crystal & space group & case & theory & remark & result \\
\hline
Y$_{2}$C$_{3}$N$_{6}$ & C2/m & - & PBEsol & - & G$_{VRH}$ 45.36 GPa; isotropic Young's modulus in the Voigt–Reuss–Hill (VRH) scheme 119.5 GPa; Poisson's ratio (Hill) 0.317 \\
Nb$_{2}$Ru$_{3}$Sn$_{2}$ & R3m & neutral Sn-site vacancy (13-fold site), 28-atom cell, from the pure elements & MACE-MPA-0 (machine-learned potential) & - & defect formation enthalpy ΔH$_{f}$ 2.59 eV \\
Mg$_{3}$RhPt$_{2}$(10-10) surface & P-3m1 & 3.8 Å film & r2SCAN & - & γ$_{surf}$ 1.79 J/m² \\
Sr$_{4}$TeSeH$_{4}$ & P2/m & - & HSE06 & - & calculated band gap 2.70 eV \\
CoRuNiGa$_{3}$ & I4/mmm & - & PET-OMat-S (machine-learned potential) & - & v$_{t}$ (polycrystal) 2.678 km s⁻¹; elastic Debye temperature θ$_{D}$ 382.0 K \\
ZrRh$_{3}$Zn$_{2}$ & P-3m1 & Nb atom occupying a Zr lattice site, 1 in 6 & LDA & - & mean density of states in a window of roughly ±0.4 eV centred on E$_{F}$ 0.367 states/eV per atom \\
LaOAt & - & neutral O-site vacancy in a sheet, 24-atom cell & r2SCAN & - & IP 3.84 eV \\
ZrSn$_{2}$PtSe$_{8}$ & C2 & 2D sheet, 1 layer & r²SCAN+rVV10 & - & IP 6.12 eV \\
Ga$_{2}$AlAsSb$_{2}$ & Cm & - & r2SCAN & - & a 14.04 angstrom; cell length b 4.242 angstrom; unit cell dimension c 5.983 angstrom \\
WIrCo$_{2}$(010) surface & Cmcm & 8.9 Å film & PBEsol & - & γ$_{surf}$ 3.51 J/m² \\
CrMnAl & I4mm & - & MACE-MPA-0 (machine-learned potential) & - & bulk modulus 150 GPa \\
CrGaSe$_{3}$ & P2$_{1}$/m & - & r2SCAN & doubtful & electron effective mass m* 1.77 m₀ \\
Ti2MoGe2 & P4/mbm & (101) surface, 12.3 Å film & r²SCAN+SOC & - & work function Φ 4.00 eV \\
Ag$_{4}$Fe$_{2}$Sn$_{2}$Se$_{7}$S & Pm & - & PBEsol & not the ground state & crystal density 5.692 g/cc; mean nearest-neighbour distance 2.417 angstrom; a 6.804 angstrom; cell length b 8.127 angstrom; unit cell dimension c 7.203 angstrom; angle β between the conventional lattice vectors a and c 90.27 deg \\
SrPdNiAl$_{5}$(010) surface & Imm2 & 10.8 Å film & r2SCAN & - & work function Φ 3.92 eV \\
Hf$_{2}$Ni$_{4}$ZnAl & P-3m1 & Fe atom occupying an Al lattice site, 1 in 4 & PBEsol & - & a 4.028 angstrom; unit cell dimension c 7.898 angstrom; average distance from the dopant site to its 6 nearest neighbors 2.389 angstrom; relative variation of the volume per atom -0.491 % \\
Nb$_{4}$AlGeC$_{2}$ & P-6m2 & Bi atom occupying a Ge lattice site, 25% Bi & HISS & - & mean density of states in a window of roughly ±0.4 eV centred on E$_{F}$ 0.302 states/eV per atom \\
NiTi & P21/m & (001) surface, 18.6 Å film & LDA & - & mean density of states in a window of roughly ±0.2 eV centred on E$_{F}$ 0.868 states/eV per atom \\
Sc$_{7}$CBr$_{12}$ & R3 & Cl atom occupying a Br lattice site (site 3 of 4), 1 in 24 & r2SCAN & - & a 13.73 angstrom; unit cell dimension c 9.226 angstrom; average distance from the dopant site to its 3 nearest neighbors 2.752 angstrom; relative variation of the volume per atom -0.522 % \\
ordered Cs$_{1.5}$Li$_{1.5}$As & R-3m & neutral Cs-site vacancy (18-fold site), 32-atom cell, from the pure elements & vdW-DF-cx & doubtful: it includes the strain energy of another functional's geometry & defect formation enthalpy ΔH$_{f}$ 2.16 eV \\
Ag$_{3}$Sn(100) surface & Imm2 & 9.4 Å film & PBEsol & - & work function Φ 4.34 eV \\
Co2Ni3Si10 & I4/mmm & Al substituting for Si (site 3 of 3), 2.5% Al & PBEsol & - & mean density of states in a window of roughly ±0.4 eV centred on E$_{F}$ 0.182 states/eV per atom \\
YZnPS & - & 2D sheet & HSE06 & - & IP 6.74 eV \\
V$_{2}$TaNbO$_{8}$(010) surface & Immm & 9.8 Å film & HSE06 & doubtful: the run may have ended in a false, metastable or unconverged electronic or spin state & calculated band gap 0.00 eV \\
Ga$_{6}$PAs$_{5}$ & Pmm2 & - & LDA & - & calculated widest DOS gap near the Fermi level E$_{F}$ 0.423 eV; calculated electronic gap between occupied and empty levels 0.423 eV \\
W$_{4}$Mn(100) surface & I4/m & 10.3 Å film & r²SCAN+rVV10 & - & work function Φ 4.25 eV \\
PtCoAl$_{3}$ & P2$_{1}$/m & - & r2SCAN & - & enthalpy of formation -0.72 eV/atom \\
Ga$_{2}$GeS & I-42d & - & PBEsol & - & a 5.598 angstrom; unit cell dimension c 11.35 angstrom; crystal density 4.560 g/cc; mean nearest-neighbour distance 2.428 angstrom; mean interatomic distance between sulfur and its 4 nearest neighbouring atoms 2.449 angstrom \\
CrMnSe$_{4}$ & - & neutral Mn-site vacancy in a sheet, 36-atom cell & PBEsol+DMFT & - & largest local d moment surviving at long times in the paramagnet 3.112 μ_B; instantaneous d-shell moment (maximum over sites) 3.352 μ_B \\
MgHg$_{2}$Te$_{3}$ & Imm2 & - & MACE-MPA-0 (machine-learned potential) & - & atomic volume 36.2 A^3/atom \\
SnGe$_{8}$C & R3m & - & PBEsol & - & mean density of states in a window of roughly ±0.2 eV centred on E$_{F}$ 0.104 states/eV per atom; G$_{VRH}$ 39.41 GPa; isotropic Young's modulus in the Voigt–Reuss–Hill (VRH) scheme 99.53 GPa; single-crystal elastic constant C11 118.3 GPa; single-crystal elastic constant C12 48.90 GPa; single-crystal elastic constant C13 35.07 GPa \\
CaRhSiN(100) surface & P4/nmm & 3.9 Å film & PBEsol & doubtful & work function Φ 3.57 eV \\